Computed values

reaction Ni(acac)2* → Ni(CH3C(O)CC(CH3)O)(acac)* + H* on Al/Ni-terminated NiAl(110), acac: acetylacetonate
functional: harmonic transition-state theory on r²SCAN+rVV10//rev-vdW-DF2
remark: the same calculation in rev-vdW-DF2 missed its lab check on barriers; a much lower path may exist
log10 of the rate constant of the forward reaction in s⁻¹ at 200 °C: -10.7
log10 of the rate constant of the forward reaction in s⁻¹ at 300 °C: -6.8
log10 of the rate constant of the forward reaction in s⁻¹ at 400 °C: -4.1
log10 of the reverse rate coefficient in s⁻¹ per surface site at 300 °C, for unit coverages of the reacting species: -11.4
log10 of the reactive sticking coefficient at 300 °C: -4.2

CH2NH(a) → CH2N(a) + H(a) on the Mo(111) facet
functional: harmonic transition-state theory on r²SCAN+rVV10//rev-vdW-DF2
remark: the same calculation in rev-vdW-DF2 missed its lab check on barriers
log10 of the rate constant of the forward reaction in s⁻¹ at 200 °C: 2.5
log10 of the rate constant of the forward reaction in s⁻¹ at 300 °C: 4.4
log10 of the rate constant of the forward reaction in s⁻¹ at 400 °C: 5.7
log10 of the reverse rate coefficient in s⁻¹ per surface site at 300 °C, for unit coverages of the reacting species: 0.1
log10 of the reactive sticking coefficient at 300 °C: 0.0

loss of a C atom from CCHCHCC(C)O* to the Ir(211) surface, leaving CHCHCC(C)O* + C*
functional: harmonic transition-state theory on rev-vdW-DF2
remark: this method missed its lab check on barriers
log10 of the rate constant of the forward reaction in s⁻¹ at 200 °C: 0.9
log10 of the rate constant of the forward reaction in s⁻¹ at 300 °C: 3.1
log10 of the rate constant of the forward reaction in s⁻¹ at 400 °C: 4.6
log10 of the reverse rate coefficient in s⁻¹ per surface site at 300 °C, for unit coverages of the reacting species: 2.6

CH2NH2(a) → CH2NH(a) + H(a) on the Ru(10-11) facet
functional: harmonic transition-state theory on rev-vdW-DF2
remark: this method missed its lab check on barriers
log10 of the rate constant of the forward reaction in s⁻¹ at 200 °C: 6.2
log10 of the rate constant of the forward reaction in s⁻¹ at 300 °C: 7.3
log10 of the rate constant of the forward reaction in s⁻¹ at 400 °C: 8.2
log10 of the reverse rate coefficient in s⁻¹ per surface site at 300 °C, for unit coverages of the reacting species: 0.9

*SiH2I2 → *SiH2I + *I on NbSi2(10-12) (Si-terminated)
functional: harmonic transition-state theory on RPBE//rev-vdW-DF2
remark: an adsorbate has partly split; it probably has a faster way to split
log10 of the rate constant of the forward reaction in s⁻¹ at 200 °C: 11.8
log10 of the rate constant of the forward reaction in s⁻¹ at 300 °C: 11.9
log10 of the rate constant of the forward reaction in s⁻¹ at 400 °C: 12.0

reaction Co(tmeda)* → Co(CH3N(CH2)CH2CH2N(CH3)CH3)* + H* on Co/Si-terminated CoSi(100), tmeda: tetramethylethylenediamine
functional: harmonic transition-state theory on r²SCAN+rVV10//rev-vdW-DF2
remark: the same calculation in rev-vdW-DF2 missed its lab check on barriers; the slab's lower magnetic state isn't used
log10 of the rate constant of the forward reaction in s⁻¹ at 200 °C: 8.6
log10 of the rate constant of the forward reaction in s⁻¹ at 300 °C: 9.2
log10 of the rate constant of the forward reaction in s⁻¹ at 400 °C: 9.7
log10 of the reverse rate coefficient in s⁻¹ per surface site at 300 °C, for unit coverages of the reacting species: 6.9

the reaction H2O* + I* → HI* + OH* on Si-terminated CoSi2(111)
functional: harmonic transition-state theory on optB88-vdW//rev-vdW-DF2
remark: the same calculation in rev-vdW-DF2 missed its lab check on barriers; no saddle, and the path may rise further
log10(k_f/s⁻¹) at 200 °C, per site at unit coverages: 7.8
log10(k_f/s⁻¹) at 300 °C, per site at unit coverages: 8.5
log10(k_f/s⁻¹) at 400 °C, per site at unit coverages: 9.0
log10 of the reverse rate coefficient in s⁻¹ per surface site at 300 °C, for unit coverages of the reacting species: 12.2

HCHO(a) → HCO(a) + H(a) on the Cu(111) facet
functional: harmonic transition-state theory on rev-vdW-DF2
remark: this method missed its lab check on barriers
log10 of the rate constant of the forward reaction in s⁻¹ at 200 °C: 6.8
log10 of the rate constant of the forward reaction in s⁻¹ at 300 °C: 7.9
log10 of the rate constant of the forward reaction in s⁻¹ at 400 °C: 8.7
log10 of the reverse rate coefficient in s⁻¹ per surface site at 300 °C, for unit coverages of the reacting species: 8.8
log10 of the reactive sticking coefficient at 300 °C: -6.5

reaction Ni(Me-amd)2* → Ni(Me-amd)* + Me-amd* on Ni/Si-terminated NiSi(111), Me-amd: N,N'-dimethylacetamidinate
functional: harmonic transition-state theory on RPBE//rev-vdW-DF2
log10 of the rate constant of the forward reaction in s⁻¹ at 200 °C: 11.2
log10 of the rate constant of the forward reaction in s⁻¹ at 300 °C: 11.5
log10 of the rate constant of the forward reaction in s⁻¹ at 400 °C: 11.7
log10 of the reverse rate coefficient in s⁻¹ per surface site at 300 °C, for unit coverages of the reacting species: -3.2
log10 of the reactive sticking coefficient at 300 °C: 0.0

the reaction Al(CH3)2* + WCl5* → Al(CH3)2Cl* + WCl4* on W(110)
functional: harmonic transition-state theory on optB88-vdW//rev-vdW-DF2
remark: the same calculation in rev-vdW-DF2 missed its lab check on barriers; close to its periodic image, so may depend on the cell's size; only an estimate, as no saddle converged; further bonds break past the saddle
log10(k_f/s⁻¹) at 200 °C, per site at unit coverages: 11.2
log10(k_f/s⁻¹) at 300 °C, per site at unit coverages: 11.4
log10(k_f/s⁻¹) at 400 °C, per site at unit coverages: 11.5
log10 of the reverse rate coefficient in s⁻¹ per surface site at 300 °C, for unit coverages of the reacting species: 6.7

reaction CH2C* → CH2* + C* on Si-terminated TiSi(210) (axes b < c < a)
functional: harmonic transition-state theory on RPBE//rev-vdW-DF2
log10 of the rate constant of the forward reaction in s⁻¹ at 200 °C: -7.0
log10 of the rate constant of the forward reaction in s⁻¹ at 300 °C: -3.5
log10 of the rate constant of the forward reaction in s⁻¹ at 400 °C: -1.1

elementary step SiI4* → SiI3* + I* on the Ni-terminated (100) surface of δ-Ni2Si (axes b < a < c)
functional: harmonic transition-state theory on optB88-vdW//rev-vdW-DF2
remark: the same calculation in rev-vdW-DF2 missed its lab check on barriers; the saddle has no imaginary mode on a rigid slab; the barrier may be too low, as DFT didn't follow the whole path; it probably has a faster way to split; the saddle is mainly another motion than the bond's breaking
log10 of the rate constant of the forward reaction in s⁻¹ at 200 °C: 12.3
log10 of the rate constant of the forward reaction in s⁻¹ at 300 °C: 12.3
log10 of the rate constant of the forward reaction in s⁻¹ at 400 °C: 12.3
log10 of the reverse rate coefficient in s⁻¹ per surface site at 300 °C, for unit coverages of the reacting species: -5.1
log10 of the reactive sticking coefficient at 300 °C: 0.0

the reaction ScCp2* + AlH(CH3)2Cl* → Sc(CH3)Cp2* + AlH(CH3)Cl* on Al/Sc-terminated Al3Sc(111)
functional: harmonic transition-state theory on rev-vdW-DF2
remark: this method missed its lab check on barriers; only an estimate, as no saddle converged
log10(k_f/s⁻¹) at 200 °C, per site at unit coverages: 0.0
log10(k_f/s⁻¹) at 300 °C, per site at unit coverages: 2.1
log10(k_f/s⁻¹) at 400 °C, per site at unit coverages: 3.6
log10 of the reverse rate coefficient in s⁻¹ per surface site at 300 °C, for unit coverages of the reacting species: 5.0

OCCHCO(ads) → CHCO(ads) + CO(ads) on Co(0001)
functional: harmonic transition-state theory on r²SCAN+rVV10//rev-vdW-DF2
remark: the same calculation in rev-vdW-DF2 missed its lab check on barriers
log10 of the rate constant of the forward reaction in s⁻¹ at 200 °C: 8.6
log10 of the rate constant of the forward reaction in s⁻¹ at 300 °C: 9.5
log10 of the rate constant of the forward reaction in s⁻¹ at 400 °C: 10.1
log10 of the reverse rate coefficient in s⁻¹ per surface site at 300 °C, for unit coverages of the reacting species: 1.4

surface decomposition of Al(CH3)ClI* to Al(CH3)I* + Cl* on the Al termination of θ-CuAl2(001)
functional: harmonic transition-state theory on RPBE//rev-vdW-DF2
log10 of the rate constant of the forward reaction in s⁻¹ at 200 °C: 9.5
log10 of the rate constant of the forward reaction in s⁻¹ at 300 °C: 10.2
log10 of the rate constant of the forward reaction in s⁻¹ at 400 °C: 10.6
log10 of the reverse rate coefficient in s⁻¹ per surface site at 300 °C, for unit coverages of the reacting species: 10.0
log10 of the reactive sticking coefficient at 300 °C: 0.0

dissociation of SiCl3OH* into SiCl2OH* and Cl* on Si-terminated hexagonal MoSi2(10-11)
functional: harmonic transition-state theory on rev-vdW-DF2
remark: this method missed its lab check on barriers
log10 of the rate constant of the forward reaction in s⁻¹ at 200 °C: 2.1
log10 of the rate constant of the forward reaction in s⁻¹ at 300 °C: 3.8
log10 of the rate constant of the forward reaction in s⁻¹ at 400 °C: 5.0
log10 of the reverse rate coefficient in s⁻¹ per surface site at 300 °C, for unit coverages of the reacting species: -4.6
log10 of the reactive sticking coefficient at 300 °C: -8.4

Rh(C2H5)Cl2(ads) → RhCl2(ads) + C2H5(ads) on Rh(111)
functional: harmonic transition-state theory on rev-vdW-DF2
remark: this method missed its lab check on barriers
log10 of the rate constant of the forward reaction in s⁻¹ at 200 °C: 7.0
log10 of the rate constant of the forward reaction in s⁻¹ at 300 °C: 7.9
log10 of the rate constant of the forward reaction in s⁻¹ at 400 °C: 8.6
log10 of the reverse rate coefficient in s⁻¹ per surface site at 300 °C, for unit coverages of the reacting species: 7.2

the reaction AlHF* → AlH* + F* on Al/Co-terminated CoAl(110)
functional: harmonic transition-state theory on optB88-vdW//rev-vdW-DF2
remark: the same calculation in rev-vdW-DF2 missed its lab check on barriers
log10 of the rate constant of the forward reaction in s⁻¹ at 200 °C: -2.6
log10 of the rate constant of the forward reaction in s⁻¹ at 300 °C: 0.1
log10 of the rate constant of the forward reaction in s⁻¹ at 400 °C: 1.9
log10 of the reverse rate coefficient in s⁻¹ per surface site at 300 °C, for unit coverages of the reacting species: 12.0

decomposition of adsorbed Mo(HCl)(NH)Cl3 to adsorbed Mo(NH)Cl3 and HCl over the Mo/N-terminated (001) surface of β-Mo2N
functional: harmonic transition-state theory on rev-vdW-DF2
remark: this method missed its lab check on barriers; only an estimate, as no saddle converged
log10 of the rate constant of the forward reaction in s⁻¹ at 200 °C: 8.7
log10 of the rate constant of the forward reaction in s⁻¹ at 300 °C: 9.4
log10 of the rate constant of the forward reaction in s⁻¹ at 400 °C: 10.0

splitting of adsorbed BO into boron and oxygen adatoms on the ruthenium/silicon-terminated (110) face of RuSi with the CsCl crystal structure
functional: harmonic transition-state theory on optB88-vdW//rev-vdW-DF2
remark: the same calculation in rev-vdW-DF2 missed its lab check on barriers; the surface itself rearranges
log10 of the rate constant of the forward reaction in s⁻¹ at 200 °C: -12.4
log10 of the rate constant of the forward reaction in s⁻¹ at 300 °C: -8.2
log10 of the rate constant of the forward reaction in s⁻¹ at 400 °C: -5.2
log10 of the reverse rate coefficient in s⁻¹ per surface site at 300 °C, for unit coverages of the reacting species: 4.4

the reaction cyclo[CH(SiI2)CHCHCHCH]* → cyclo[CH(SiI)CHCHCHCH]* + I* on Si-terminated NiSi2(111)
functional: harmonic transition-state theory on RPBE//rev-vdW-DF2
log10 of the rate constant of the forward reaction in s⁻¹ at 200 °C: 6.9
log10 of the rate constant of the forward reaction in s⁻¹ at 300 °C: 8.0
log10 of the rate constant of the forward reaction in s⁻¹ at 400 °C: 8.7
log10 of the reverse rate coefficient in s⁻¹ per surface site at 300 °C, for unit coverages of the reacting species: 6.1

the reaction CHNH2* → CHNH* + H* on Si-terminated TaSi2(10-12)
functional: harmonic transition-state theory on r²SCAN+rVV10//rev-vdW-DF2
remark: the same calculation in rev-vdW-DF2 missed its lab check on barriers; the surface itself rearranges
log10 of the rate constant of the forward reaction in s⁻¹ at 200 °C: 3.8
log10 of the rate constant of the forward reaction in s⁻¹ at 300 °C: 5.5
log10 of the rate constant of the forward reaction in s⁻¹ at 400 °C: 6.7
log10 of the reverse rate coefficient in s⁻¹ per surface site at 300 °C, for unit coverages of the reacting species: 1.4

the reaction CH3CH(CH3)CH3* → CH3CH(CH2)CH3* + H* on Al/Ir-terminated IrAl(110)
functional: harmonic transition-state theory on RPBE//rev-vdW-DF2
remark: the reactant is unbound in this method, so this means little
log10 of the rate constant of the forward reaction in s⁻¹ at 200 °C: 4.2
log10 of the rate constant of the forward reaction in s⁻¹ at 300 °C: 5.7
log10 of the rate constant of the forward reaction in s⁻¹ at 400 °C: 6.7

C4* (star) → CCC* + C* on RuAl(100) (Al-terminated), star-C4: three bare carbon atoms around a fourth
functional: harmonic transition-state theory on rev-vdW-DF2
remark: this method missed its lab check on barriers
log10 of the rate constant of the forward reaction in s⁻¹ at 200 °C: 9.7
log10 of the rate constant of the forward reaction in s⁻¹ at 300 °C: 10.4
log10 of the rate constant of the forward reaction in s⁻¹ at 400 °C: 10.8
log10 of the reverse rate coefficient in s⁻¹ per surface site at 300 °C, for unit coverages of the reacting species: -1.1